According to B3LYP-D4/C-PCM, the second transition state in the aqueous cleavage of the Hf-N bond of Hf(NH2)3-NHHf(NH2)3 (a cluster model of a nitrogen-rich nitride of Hf) by H2O2 (keeping its O-O bond) (3 further explicit waters, etchant at 1 mol/L, a path on which the metal first binds the new group; at this point: H transfer) has a Hf-N distance (bond to the leaving group) of 2.353 Å and a magnitude of the imaginary frequency of 654 cm-1.
At the B3LYP-D4/C-PCM level, the first intermediate in the aqueous cleavage of the Hf-N bond of HfF3-NH2 (a cluster model of the oxidised surface of a nitride of Hf) by HF2⁻ (3 further explicit waters, etchant at 1 mol/L, a path on which the metal first binds the new group; at this point: with the bond whole and a new group other than water on the metal) shows a Hf-N distance (bond to the leaving group) of 2.365 Å, a Hf-O distance (new bond) of 2.156 Å and an angle between the new bond and the bond to the leaving group of 85 degrees.